First-principles data

Within DFT-HSE06, Ca2CrNbO6 (space group P21/c) is found to have a calculated VBM–CBM gap of 3.64 eV.